Calculated properties

Ta₄Al₃Si₃ (P2/m, monoclinic), 1/1 superlattice; LDA; density of states within about 0.4 eV of the Fermi energy: 0.457 states/eV per atom
TaNbPd₂ (Pccm, orthorhombic), 2/2 superlattice; r²SCAN; density of states within about 0.4 eV of the Fermi energy: 0.680 states/eV per atom
Cu2Ni2InSb (P-4m2), 2 + 2 superlattice; LAK; density of states within about 0.4 eV of the Fermi energy: 0.605 states/eV per atom
AuCuAgS₂ (P4/mmm, tetragonal), 1/1 superlattice; r²SCAN; density of states within about 0.4 eV of the Fermi energy: 0.210 states/eV per atom